{"compound": "ZnGa2Po4", "space_group": "Fmm2", "method": "PET-MAD-S 1.6 (machine-learned potential)", "E − E(I-4 ordering) [meV atom⁻¹]": 2.235}
{"compound": "MgHgSi2As4", "space_group": "Aem2, #39", "method": "DFT-LDA", "remark": "doubtful: it includes the strain energy of another functional's geometry", "E − E(I-4 ordering) [meV atom⁻¹]": 37.25}
{"compound": "SnGeSi6", "space_group": "C2", "system": "C2 order", "method": "DFT-LDA", "remark": "doubtful: it includes the strain energy of another functional's geometry", "E − E(I-4 ordering) [meV atom⁻¹]": -1.545}
{"compound": "Li2InBS4", "space_group": "Fmm2", "method": "RPA@r²SCAN", "remark": "doubtful: it includes the strain energy of another functional's geometry", "E − E(I-4 ordering) [meV atom⁻¹]": 25.05}
{"compound": "Al4Si2SeS", "space_group": "Aem2, #39", "method": "DFT-LDA", "remark": "doubtful: it includes the strain energy of another functional's geometry", "E − E(I-4 ordering) [meV atom⁻¹]": 30.74}
{"compound": "Cu2ZnGeTe4", "space_group": "Aem2", "method": "r2SCAN meta-GGA", "E − E(I-4 ordering) [meV atom⁻¹]": 49.74}
{"compound": "Ag2InAsS4", "space_group": "Fmm2, #42", "method": "mBEEF", "remark": "doubtful: it includes the strain energy of another functional's geometry", "E − E(I-4 ordering) [meV atom⁻¹]": -2.583}
{"compound": "Li2ZnGeS4", "space_group": "Ama2, #40", "method": "HSE06 hybrid DFT", "remark": "doubtful: it includes the strain energy of another functional's geometry", "E − E(I-4 ordering) [meV atom⁻¹]": 15.62}